Compound & Symmetry & System & Theory & Remark & Result \\
\hline
hexagonal Ti₄InSbN₂(11-20) surface & P-6m2 & slab thickness = 7.9 Å & DFT-PBEsol & - & density of states within about 0.2 eV of the Fermi level 0.659 states/eV per atom \\
orthorhombic CuPS & Pnma & C_P defect, 1-in-8 replacement & DFT (LDA) & - & density of states within about 0.4 eV of the Fermi level 0.223 states/eV per atom \\
Pb3SnS4 & P21/m & (010) surface, 4.1 Å film & SCAN+rVV10 & doubtful: it includes the strain energy of another functional's geometry & surface energy 0.30 J/m² \\
tetragonal ZrRu₂Si₂ & I4/mmm & - & optB88-vdW & - & density of states within about 0.4 eV of the Fermi level 0.436 states/eV per atom \\
orthorhombic HfSb₂(010) surface & Pnnm & slab thickness = 3.7 Å & DFT-PBEsol & - & surface energy 0.96 J/m² \\
monoclinic Ba₂GeNAs(010) surface & P2₁/m & slab thickness = 4.2 Å & DFT-PBEsol & - & ionization potential 2.99 eV \\
trigonal ordered WVS₂.₅Se₁.₅ & P3m1 & neutral Vac_V defect (next to 6 S), 36-atom cell, chemical potentials of the pure elements & rVV10 & - & formation energy 4.68 eV \\
BeZn2Te3 & Imm2 & (100) surface, 8.4 Å film & r²SCAN+rVV10 & - & ionization potential 5.52 eV \\
hexagonal Al₃As₂Sb(10-10) surface & P6₃mc & slab thickness = 10.7 Å & DFT (r2SCAN) & - & surface energy 0.62 J/m² \\
cubic TiMnRuSn(110) surface & F-43m & slab thickness = 6.5 Å & DFT-PBEsol & - & surface energy 1.90 J/m² \\
monoclinic Y₂Co₂In & C2/c & - & DFT-PBEsol & - & formation energy -0.33 eV per atom \\
RuIrCu & - & (101) film, about 10 Å thick, with Ag for the outermost Cu & DFT-PBEsol & - & density of states within about 0.2 eV of the Fermi level 0.972 states/eV per atom \\
tetragonal Pd₁₄AuBi & P4/mmm & neutral V_Pd defect (site 5 of 5), 32 atoms per supercell & hybrid DFT (HSE06) & - & density of states within about 0.4 eV of the Fermi level 0.884 states/eV per atom \\
tetragonal Sc₄CoRu₃C₈ & I-42m & - & HISS & - & computed band gap 0.00 eV \\
Cu2ZnGeTe4 & I-4 & - & PBE0 & doubtful & computed widest gap near the Fermi level 1.321 eV \\
tetragonal ordered In₀.₂Al₀.₈P₀.₂Sb₀.₈(100) surface & I-4 & slab thickness = 19.2 Å & DFT (r2SCAN) & - & ionization potential 5.19 eV \\